| compound | space group | system | theory | remark | surface energy [J/m2] |
|---|---|---|---|---|---|
| bismuth manganese oxide Bi$_{2}$Mn$_{2}$O$_{7}$ | Fd-3m, no. 227 | (211) surface plane | r2SCAN+U | perhaps lowered by a distortion | 0.90 |